Calculations on GaInAl2Te2Se2 [C2, no. 5] with DFT-PBEsol yield an In–neighbour distance averaged over the 4 closest atoms of 3.248 Å and an Al–neighbour distance averaged over the 4 closest atoms of 2.834 Å.

Calculations on Hg2AlIn3Se8 [C2] with DFT-PBEsol yield an In–neighbour distance averaged over the 4 closest atoms of 2.607 Å and an Al–neighbour distance averaged over the 4 closest atoms of 2.419 Å.

Calculations on In3Ga5Al2As10 [Pm] with DFT-PBE yield an In–neighbour distance averaged over the 4 closest atoms of 2.639 Å and a Ga–neighbour distance averaged over the 4 closest atoms of 2.508 Å.

With DFT-PBEsol, we obtain for Al2In2AsSb3 [Pm, no. 6] an In–neighbour distance averaged over the 4 closest atoms of 2.752 Å.

With DFT-PBEsol, we obtain for Ga2InAl2Sb5 [C2, no. 5] an In–neighbour distance averaged over the 4 closest atoms of 2.809 Å and an Al–neighbour distance averaged over the 4 closest atoms of 2.672 Å.

With DFT-PBE, we obtain for AlInO3 [Cm, no. 8] an In–neighbour distance averaged over the 4 closest atoms of 2.105 Å.

Calculations on In3AlN4 [Cm] with DFT-PBE yield an In–neighbour distance averaged over the 4 closest atoms of 2.166 Å.

Calculations on YInGa2Al2N6 [Cm] with DFT-PBEsol yield an In–neighbour distance averaged over the 4 closest atoms of 2.105 Å and an Y–neighbour distance averaged over the 4 closest atoms of 2.172 Å.

With DFT-PBEsol, we obtain for Al2In3N5 [Cm, no. 8] an In–neighbour distance averaged over the 4 closest atoms of 2.147 Å.

Calculations on Y2Ga2AlInN6 [P1] with DFT-PBE yield an In–neighbour distance averaged over the 4 closest atoms of 2.166 Å.

With DFT-PBEsol, we obtain for GaInAlAs3 [Cc, no. 9] an In–neighbour distance averaged over the 4 closest atoms of 2.619 Å and an Al–neighbour distance averaged over the 4 closest atoms of 2.463 Å.

With DFT-PBE, we obtain for AlGa3In3YN8 [Pm, no. 6] an In–neighbour distance averaged over the 4 closest atoms of 2.159 Å and an Y–neighbour distance averaged over the 4 closest atoms of 2.214 Å.

With DFT-r2SCAN, we obtain for GaInAs2 [Cm, no. 8] an In–neighbour distance averaged over the 4 closest atoms of 2.610 Å.

With DFT-r2SCAN, we obtain for InGa5Al2P6Sb2 [Fmm2] an In–neighbour distance averaged over the 4 closest atoms of 2.545 Å.

With DFT-PBE, we obtain for ScIn2N3 [Cc] an In–neighbour distance averaged over the 4 closest atoms of 2.189 Å.

With DFT-PBE, we obtain for GaIn2AlP3As [Cm, no. 8] an In–neighbour distance averaged over the 4 closest atoms of 2.593 Å and an Al–neighbour distance averaged over the 4 closest atoms of 2.420 Å.